Calculated properties

UFe2Al10 [Cmcm]
functional: DFT-r2SCAN
NN Fe–Al separation: 2.50 Å
first-neighbor distance r(Al–Al): 2.56 Å
NN U–Al separation: 3.09 Å

tetragonal ScFePd6 [P4/mmm]
functional: DFT-r2SCAN
reflectance trough wavelength: 630 nm
dip reflectance: 50 %

tetragonal PaGeSe [I4/mmm]
functional: DFT-r2SCAN
total DOS at the Fermi energy calculated with SOC: 1.05 per eV per atom

monoclinic HfRhZn3 [P21/m]
functional: DFT-r2SCAN
L*: 79
a* value: 2
b*: 3
CIELAB chroma: 3

SrAg2GaF8 [P2/m]
functional: DFT-r2SCAN
silver site moment: 0.33 Bohr magnetons

rhombohedral As2Te2S [R-3m]
functional: r²SCAN+rVV10
electron density-of-states effective mass: 0.16 mₑ
effective density of states for electrons at room temperature: 1.6e+18 cm^-3
energy separation to the next conduction band: 0.25 eV
effective mass (holes): 0.37 mₑ
valence band DOS mass: 1.7 mₑ
300 K effective density of valence-band states N_V: 5.7e+19 cm^-3

hexagonal Sc6CoSb2 [P-62m]
functional: DFT-r2SCAN
remark: metallic, and in good metals electrons carry most of the heat
Pugh's ratio B/G: 1.68
longitudinal wave speed c_L: 5.39 km s⁻¹
shear wave velocity: 3.11 km s⁻¹
average elastic wave velocity v_m: 3.45 km s⁻¹
Debye temperature θ_D: 367 K
theoretical minimum κ_L: 0.82 W/mK

tetragonal Hf3Pd12Au [P4/mmm]
functional: DFT-r2SCAN
real part of the relative permittivity at 633 nm: 24
imaginary part of the dielectric function at 633 nm: 28

trigonal SrMnCr2O8 [P-3m1]
functional: r²SCAN+U
energy above the convex hull: 65 meV/atom
ρ: 3.48 g/cc

tetragonal BaPd2As2 [I4/mmm]
functional: DFT-r2SCAN
width of the energy range where the principal components of Re ε differ in sign: 0.00 eV
interband ε_2 averaged over 800–2500 nm: 18

triclinic C35H24Cu2N2O14 [P-1]
functional: r²SCAN+rVV10
average Bader volume per N atom: 12.6 Å³
average Bader volume per H atom: 6.8 Å³
average Bader volume per Cu atom: 9.0 Å³
average Bader volume per C atom: 10.1 Å³
average Bader volume per O atom: 17.2 Å³

triclinic Ca2FeAl2HSi4BO16 [P-1]
functional: DFT-HSE06
calculated lowest direct bandgap: 4.02 eV